Simulation summary

m-hafnium dioxide, defect pair of interstitial Li and Mg incorporated on the Hf sublattice (Li_i–Mg_Hf), charge 0, spin 1/2, about C1 symmetry, nucleus: O with 1 Li at 2.01 Å, 2 Hf at 2.03 to 2.13 Å and 1 Mg at 2.07 Å, 2.68 Å from the atom with the most spin | PBEsol on HSE06 geometries (remark: this charge is never the stable one; the sign means little, as η is near 1) | quadrupole coupling eQVzz/h of ¹⁷O: -1.29 MHz